DFT results

We ran transition-state theory on ωB97M-V//r2SCAN+rVV10 on the reaction O-H* + Ru(chd)(CO)3 → O-Ru(CO)3(chd·H)* (Ru(chd)(CO)3 = tricarbonyl(1,3-cyclohexadiene)ruthenium) at a full inhibitor layer of acetic acid (bound by AcOH + OH* → C2H3O2* + H2O; 0.7 per nm²) on SiOCH model surface of methylated a-SiO2 (2.8 Si-CH3/nm², 1.4 OH/nm²) (supercell area 1.45 nm², p_gas = 10 Pa) (remark: not checked against measurements; a higher saddle may lie on the way; an unconfirmed saddle; one patch of a glass that a learned potential made; the slab may have a lower form; with estimated vibrations) and found that its log10 of the rate constant of the reaction from the adsorbed state in s⁻¹ (250 °C) is -14.8.